Calculated properties

Q: What does BLYP give for SrIrRhB2 (F222) (1 + 1 superlattice)?
A: The density of states within about 0.4 eV of the Fermi level is 0.222 states/eV per atom.

Task: estimate the r2SCAN result for CdMnCs2Br6 (P-6m2) (2:2 superlattice) (remark: not the ground state).
Answer: mean electron effective mass 2.20 electron masses

Task: estimate the r2SCAN result for LuY (P-6m2) (3:3 superlattice).
Answer: density 7.005 g/cm³, mean distance to the nearest neighbour 3.455 Å, lattice constant a 3.594 Å, lattice constant c 16.77 Å, mean distance from Lu to its 12 nearest neighbours 3.511 Å and mean distance from Y to its 12 nearest neighbours 3.565 Å

Task: estimate the optB88-vdW result for Al4CuCoTi4 (P4mm) (2:2 superlattice).
Answer: density of states within about 0.4 eV of the Fermi level 0.783 states/eV per atom